Simulation summary

Ga4P2AsSb in R3m, (11-20) surface, 10.2 Å film by PBE+D3 -> electron affinity 4.1 eV
Te2 W1, 2D slab by DFT (LDA) -> electron affinity 3.9 eV
β-Si3N4 in P63/m, (0001) surface, 7.3 Å film by PBE+D3(BJ) -> electron affinity 3.8 eV [observed: Si3N4 (amorphous): electron affinity = 2 eV]
(100) Al1 As2 In2 N1 surface in #44, film 3.8 angstroms in thickness by DFT (r2SCAN) -> electron affinity 4.1 eV
(0001) α-quartz SiO2 surface in #154, film 9.1 angstroms in thickness by DFT-PBE -> electron affinity 4.6 eV [observed: SiO2 (amorphous): electron affinity = 0.9 eV (300 K, approximate)]
Al1 Bi1 Ga1 Sb1, (11-20) thin film, around 9 Å in thickness, indices relative to the ordered structure's axes, outermost Bi exchanged for As by DFT-PBE -> electron affinity 4.0 eV
(010) O5 Ta2 surface in #65, film 6.5 angstroms in thickness by HSE06@PBE -> electron affinity 3.0 eV [observed: O5 Ta2 (phase not stated): electron affinity = 3.3 eV]
(10-10) wurtzite ZnTe surface in #186, film 11.1 angstroms in thickness by DFT-PBE -> electron affinity 3.4 eV [observed: ZnTe (zincblende, F-43m): electron affinity = 3.53 eV (300 K)]
(11-20) Al1 Ga1 O3 surface in #161, film 7.4 angstroms in thickness by PBE+D3 -> electron affinity 4.9 eV
SrCaPBr in P4/mmm, (110) surface, 6.1 Å film by revPBE+D3 -> electron affinity 2.4 eV
(10-11) T2-MgAl2C2 surface, film 7.9 angstroms in thickness by DFT-PBE -> electron affinity 2.2 eV
(110) zinc-blende AlP surface, film 9.7 angstroms in thickness by DFT-PBEsol -> electron affinity 4.8 eV
(010) Ba2 Bi1 O6 Ta1 surface in #12, film 9.0 angstroms in thickness by DFT-PBEsol -> electron affinity 3.6 eV
Mo1 S2, neutral antisite Mo on the S sublattice in a sheet, 36-atom supercell by DFT-PBEsol (remark: doubtful) -> electron affinity 4.5 eV
PbSiAsSb in R3m, sheet, 1 layer by rev-vdW-DF2 (remark: doubtful) -> electron affinity 4.4 eV
(100) Al1 Ga1 S3 surface in #12, film 15.1 angstroms in thickness by revPBE -> electron affinity 5.1 eV